Computed values

When trigonal MgZn5O6 [P3m1] (-0.8% (10-10) biaxial strain) is calculated with rigid-ion Morse (force field), the strain energy per atom is 0.688 meV atom⁻¹ and the average in-plane stress (σxx + σyy)/2 (tensile > 0) is -1.165 GPa.
When HfSiC2 [P63mc] (P3m1 order with 50% unlike pairs) is calculated with DFT (PBE), the ρ is 7.224 g cm⁻³ and the ⟨dNN⟩ is 1.976 Å.
When Ba2BiTaO6 [Pmm2] (+1.5% biaxial strain in the (100) plane) is calculated with PET-OMAD-S (machine-learned potential), the strain energy per atom is 2.441 meV atom⁻¹ and the average in-plane stress (σxx + σyy)/2 (tensile > 0) is 1.461 GPa.
When hexagonal Be3Al [P-6m2] is calculated with MACE-MPA-0 (machine-learned potential) (remark: doubtful: it relaxed to a cell whose proportions differ from the given one's by over 8%), the minimum optical phonon frequency ω_min at the Γ point (imaginary modes negative) is 194.2 cm^-1.